Calculated properties

[optB88-vdW//rev-vdW-DF2] CH₂CCHC/Rh(111) adsorption system (remark: the same calculation in rev-vdW-DF2 missed its lab check): formation energy w.r.t. CH₄(g) + H₂(g) = 3.97 eV
[r2SCAN+rVV10//rev-vdW-DF2] atomic Ir bound to the oxygen-modified Ir(111) surface (7.8 O adatoms per nm²), 1.03 nm² cell (remark: the same calculation in rev-vdW-DF2 missed its lab check on clean surfaces): ΔE_form vs. Ir(s) = 1.51 eV, change in adsorbate binding energy from the clean surface (positive = weakened, negative = strengthened) = -0.43 eV
[r2SCAN+rVV10//rev-vdW-DF2] MoO(NH₃)Cl₃ adsorbed on the Mo/N-terminated (001) surface of β-Mo₂N (remark: the same calculation in rev-vdW-DF2 missed its lab check): formation energy referenced to solid Mo and gas-phase HCl, NH₃, H₂O and H₂ = -7.86 eV
[hybrid DFT (HSE06)] N vacancy in the near-interface region of Si₃N₄ on polar-face Al₀.₂₅Ga₀.₇₅N, 1.2 Å into the amorphous Si3N4 from interface 1, the metal face, (0001), of Al0.25Ga0.75N against Si3N4, at a site bonded to 1 Ga + 2 Si, Fermi level at the VBM of Al0.25Ga0.75N, against N2 molecules (remark: one site in one model; not checked against measurements): formation energy, charge state +3 = -0.90 eV, formation energy, charge state +2 = 0.45 eV, formation energy, charge state +1 = 1.17 eV, formation energy, charge state 0 = 4.10 eV, formation energy, charge state -1 = 7.25 eV
[r2SCAN+rVV10//rev-vdW-DF2] CH₃C(C)C(CH₂)CH₃/Ru(0001) adsorption system (remark: the same calculation in rev-vdW-DF2 missed its lab check): formation energy w.r.t. CH₄(g) + H₂(g) = 4.18 eV
[RPBE] the Mo adatom on bcc Mo(211), ideal cut (remark: not checked against measurements): E^f with respect to bulk = 0.92 eV
[DFT (r2SCAN)] chlorine-on-oxygen substitutional defect in InGaZnO₄ (amorphous, low density, 5.53 g/cm³), at an O site originally bonded to In at 2.14 Å, In at 2.18 Å, In at 2.25 Å, In at 2.26 Å, Fermi level at the conduction band minimum, against ½Cl2 and ½O2 (remark: a learned potential made the glass; not checked against measurements; one site in one model; the ion has left its site, so it's more like an interstitial near a neutral vacancy; in a larger cell the conduction band may take its electrons): formation energy of the defect in the -1 charge state = 1.73 eV
[hybrid DFT (HSE06)] interstitial H near the interface of amorphous HfO2 on amorphous InGaZnO4, 5.2 Å into the amorphous HfO2 from interface 1, bonded to 1 O at charge +1, bonded to 2 Hf at charge -1, Fermi level at the VBM of amorphous InGaZnO4, against H2 molecules (remark: one site in one model; not converged with the cell's size; not checked against measurements): formation energy, charge state -1 = 4.30 eV
[RPBE//rev-vdW-DF2] PH₂(ads) on Mo₃Si(110) with Si termination (remark: the same calculation in rev-vdW-DF2 missed its lab check): formation energy w.r.t. PH₃(g) + H₂(g) = -0.61 eV
[DD-PBE0] N_O in amorphous In-Ga oxide (In:Ga = 1:5), at an O site originally bonded to Ga at 1.87 Å, Ga at 1.94 Å, In at 2.16 Å, Fermi level at the conduction band minimum, against ½N2 and ½O2 (remark: a learned potential made the glass; not checked against measurements, and a related check on crystals missed; a single hole may be bound too weakly; one site in one model): formation energy of the defect in the 0 charge state = 4.53 eV
[r2SCAN+rVV10//rev-vdW-DF2] Ti(N(CH3)2)(NH2)Cp adsorbed on N/Ti-terminated TiN(100) (remark: the same calculation in rev-vdW-DF2 missed its lab check): E_f (vs. Ti(s), CH₄(g), NH₃(g), H₂(g)) = 3.94 eV
[optB88-vdW//rev-vdW-DF2] SiH2SiH2 adsorbed on Si/Ti-terminated C54-TiSi2(131) (axes a < b < c) (remark: the same calculation in rev-vdW-DF2 missed its lab check; some starts fell apart, so it may be short-lived): formation energy w.r.t. SiH₄(g) + H₂(g) = -1.41 eV